DFT results

loss of one O atom from adsorbed OSiO to the Ru(0001) surface, leaving SiO* and O* by RPBE//rev-vdW-DF2 -> transition-state energy relative to the adsorbed reactant 0.60 eV
the reaction BCl3* → BCl2* + Cl* on Mo(321) by RPBE//rev-vdW-DF2 (remark: a reactant or product has no intact minimum) -> transition-state energy relative to the adsorbed reactant 0.04 eV, transition-state energy relative to the gas-phase reactant -1.26 eV
the reaction Cu(iPr-amd)* → Cu* + iPr-amd* on Al-terminated θ-CuAl2(001) precovered with 15.9 Al per nm², 1.83 nm² cell, iPr-amd: N,N'-diisopropylacetamidinate by rev-vdW-DF2 (remark: this method missed its lab check on clean surfaces' barriers; the barrier may be too high, as the path starts above the reactants' lowest state; the saddle has no imaginary mode on a rigid slab) -> transition-state energy relative to the adsorbed reactant 0.36 eV, transition-state energy relative to the gas-phase reactant -4.25 eV, difference in gas-referenced transition-state energy between the covered and clean surfaces (covered − clean) -0.56 eV
loss of one I atom from adsorbed SiI2(CH3)2 to the Cu(111) surface, leaving SiI(CH3)2* and I* by optB88-vdW//rev-vdW-DF2 (remark: the same calculation in rev-vdW-DF2 missed its lab check) -> transition-state energy relative to the adsorbed reactant 0.48 eV, transition-state energy relative to the gas-phase reactant -0.37 eV
dissociation of adsorbed SiBrI3 into SiI3* and Br* on Si-terminated NbSi2(10-12) by RPBE//rev-vdW-DF2 (remark: the path may rise further; it probably has a faster way to split; only an estimate, as no saddle converged; further bonds break past the saddle; the reactant is unbound in this method, so this means little) -> transition-state energy relative to the adsorbed reactant 0.10 eV
splitting of adsorbed H2 into 2 adsorbed hydrogen atoms on the rhodium (111) surface carrying 3.0 CH2CHCH2 species per square nanometer, 1.01 nm² cell by r2SCAN+rVV10//rev-vdW-DF2 (remark: the same calculation in rev-vdW-DF2 missed its lab check on clean surfaces' barriers; an adsorbed state may be short-lived; it may split as it lands; the slab's lower magnetic state isn't used) -> transition-state energy relative to the adsorbed reactant 0.00 eV
SiH2I2* → SiH2I* + I* on Si-precovered Ni/Si-terminated NiSi(111) (2.6 Si/nm²), 1.16 nm² cell by optB88-vdW//rev-vdW-DF2 (remark: the same calculation in rev-vdW-DF2 missed its lab check on clean surfaces' barriers) -> transition-state energy relative to the adsorbed reactant 0.46 eV, reverse activation energy relative to the separately adsorbed products 1.34 eV, transition-state energy relative to the gas-phase reactant -0.26 eV
the reaction Al(EtCp)(CH3)2* → Al(CH3)2* + (EtCp)* on Al/Co-terminated CoAl(110) by RPBE//rev-vdW-DF2 (remark: may include the slab's own magnetism; only an estimate, as no saddle converged; the top lies below the separated reactants or products) -> transition-state energy relative to the adsorbed reactant -0.11 eV, transition-state energy relative to the gas-phase reactant -0.51 eV
reaction Ir(EtCp)(chd)* → Ir(EtCp)* + chd* on Ir(211) precovered with 1.6 (EtCp) per nm², 1.82 nm² cell, chd: 1,3-cyclohexadiene by optB88-vdW//rev-vdW-DF2 (remark: the same calculation in rev-vdW-DF2 missed its lab check on clean surfaces' barriers) -> transition-state energy relative to the adsorbed reactant 0.68 eV, transition-state energy relative to the gas-phase reactant -2.23 eV
the reaction SiCl2N(C(CH3)(NCH3))(CH3)* → Me-amd* + SiCl2* on Ru/Si-terminated CsCl-type RuSi(110), Me-amd: N,N'-dimethylacetamidinate by optB88-vdW//rev-vdW-DF2 (remark: the same calculation in rev-vdW-DF2 missed its lab check) -> transition-state energy relative to the adsorbed reactant 0.45 eV
reaction Ni(cyclo[CCHCHCHCH])(Cp)* → Ni(Cp)* + cyclo[CCHCHCHCH]* on Ni-terminated δ-Ni2Si(100) (axes b < a < c) by rev-vdW-DF2 (remark: this method missed its lab check) -> transition-state energy relative to the adsorbed reactant 0.58 eV
bond-breaking step that turns adsorbed CH3N into adsorbed CH3 plus nitrogen adatom on Al/Rh-terminated RhAl(110) by RPBE//rev-vdW-DF2 -> transition-state energy relative to the adsorbed reactant 2.10 eV
loss of one Si atom from adsorbed SiCH3 to the Ni(111) surface, leaving CH3* and Si* by rev-vdW-DF2 (remark: this method missed its lab check) -> transition-state energy relative to the adsorbed reactant 1.38 eV
bond-breaking step that turns adsorbed Ti(NH)F3 into adsorbed Ti(NH)F2 plus fluorine adatom on N/Ti-terminated TiN(100) by r2SCAN+rVV10//rev-vdW-DF2 (remark: the same calculation in rev-vdW-DF2 missed its lab check) -> transition-state energy relative to the adsorbed reactant 1.81 eV
surface reaction SiH2N(CH3)2_ads → N(CH3)2_ads + SiH2_ads at the Co/Si-terminated (100) surface of CoSi by rev-vdW-DF2 (remark: this method missed its lab check; further bonds break past the saddle) -> transition-state energy relative to the adsorbed reactant 1.30 eV
SiH2OH(ads) → SiH2(ads) + OH(ads) on hexagonal MoSi2(10-11) (Si termination) by RPBE//rev-vdW-DF2 (remark: the surface itself rearranges) -> transition-state energy relative to the adsorbed reactant 0.03 eV